Calculated properties

[the study of doping limits (r²SCAN+rVV10, against HSE06's band edges)] Sb2AsSe2 (C2/m, No. 12): p-type doping limit above the valence-band top = -0.27 eV
[the study of doping limits (r²SCAN+rVV10, against HSE06's band edges)] Al5Sb3Te3 (P2221, No. 17): p-type doping limit above the valence-band top = 0.24 eV, n-type doping limit below the conduction-band bottom = 0.10 eV, lower doping limit = 0.10 eV
[the study of doping limits (r²SCAN+rVV10, against HSE06's band edges)] PbSb2Te4 (R-3m, No. 166): p-type doping limit above the valence-band top = -0.08 eV, n-type doping limit below the conduction-band bottom = 0.38 eV
[the study of doping limits (r²SCAN, against HSE06's band edges)] Ba2SrTeO6 (R-3, No. 148): p-type doping limit above the valence-band top = 1.01 eV, n-type doping limit below the conduction-band bottom = 1.51 eV